DFT results

Crystal; Theory; Remark; Dissociation energy D_0 [eV]
gas-phase dissociation MoCpMe(CO)⁻ → MoCp(CO) + CH3⁻; ωB97M-V//ωB97X-D3(BJ); "not checked against measurements; a ground state's spin is unsure"; 3.60